Q: What does RPBE//r2SCAN+rVV10 give for the etch step (*CH2)2(*O)SiF + HF(g) + HF(g) → (*CH2)(*O)SiF2 + *CH3 + HF(g) (HF breaking the Si-C back bond, with a second HF as the proton's relay; CH2 in place of two of the site's O neighbours) on α-cristobalite SiO<sub>2</sub>(101) with 4.9 ≡Si-OH per nm² (one OH per surface Si bearing it) (cell area 1.63 nm²) (remark: r2SCAN+rVV10 missed its lab check on barriers)?
A: The activation barrier (from the adsorbed state) is 2.63 eV, the transition-state energy (relative to the separated reactants) is 1.97 eV and the reverse barrier (from the adsorbed products) is 2.38 eV.

Task: estimate the r2SCAN+rVV10 result for the reaction GeH4(g) + H* → GeH3* + H2(g) (exchange with a surface group; the molecule's Ge atom gives one of its own H atoms to the leaving group, and takes the surface's) at a surface Si atom on H-passivated Si(110) (surface supercell of 1.25 nm²) (remark: not checked against measurements).
Answer: activation barrier (from the adsorbed state) 2.07 eV, transition-state energy (relative to the separated reactants) 1.92 eV, reverse barrier (from the adsorbed products) 2.17 eV and overall barrier (largest rise from any state to a later one, desorption included) 2.07 eV